Computed values

Compound, Case, Method, Remark, Principal value of A(⁹⁹Tc) smallest in magnitude [MHz], Intermediate-magnitude principal value of the ⁹⁹Tc hyperfine tensor [MHz], ⁹⁹Tc HFC tensor principal component (largest in magnitude) [MHz], Core-polarisation contribution to the ⁹⁹Tc Fermi contact term [MHz]
tetragonal O₃SrTi, "Tc_Ti, charge -1, spin 1, about C2h symmetry, nucleus: Tc with 6 O at 1.98 to 2.02 Å, part of the defect and with the most spin", DFT-HSE06, "transition-metal guests' couplings missed their lab check; some of the distortion may be the host's own; the orbital term is left out, and may be large", -296, -427, -427, -84.0